Simulation summary

At the DFT (r2SCAN) level, trigonal Mo$_{4}$Nb$_{3}$Ti$_{2}$ (P-3m1, trigonal) shows a ΔH$_{f}$ of -0.10 eV/atom. At the DFT (r2SCAN) level, rhombohedral Mo$_{4}$Zr$_{16}$C$_{19}$O (R3m, rhombohedral) (without spin polarization) shows a V/N of 12.5 Å3/atom. According to DFT (r2SCAN), NaNb3O6 (Immm) has a V/N of 11.9 Å3/atom. At the DFT (r2SCAN) level, orthorhombic barium yttrium oxide (Pnma, orthorhombic) shows a ΔH$_{f}$ of -3.58 eV/atom. At the the RPA on parting layers (on PBEsol's orbitals, with r²SCAN+rVV10's spacing and relaxation) level, trigonal Mg$_{2}$O$_{3}$H$_{2}$ (P-3m1, trigonal) shows an E$_{exf}$ (RPA) of 22.3 meV Å⁻². At the r²SCAN+rVV10 level, ZnGeTeO6 (P312) shows a compression modulus of 160 GPa. According to r²SCAN+rVV10, orthorhombic CoMoB (Pnma, orthorhombic) has a compression modulus of 334 GPa. At the DFT (r2SCAN) level, orthorhombic MnLaSi$_{2}$(1 5 0) (Cmcm, orthorhombic) shows an E$_{surf}$ of 1.01 J/m2. According to DFT (r2SCAN), Co2Rh3 (R-3m) has a V/N of 12.9 Å3/atom. At the DFT (r2SCAN) level, a (1 1 -1)-oriented surface of LuAM (LuAM) shows an E$_{surf}$ of 1.43 J/m2. At the DFT (r2SCAN) level, the (11-20) face of Mo6ScNa9O24 (R-3, #148) (remark: perhaps lowered by a distortion) shows an E$_{surf}$ of 0.40 J/m2. At the DFT (r2SCAN) level, LaPt3Ga2 (P6/mmm) shows a magnetization M of 0.00 μB/atom.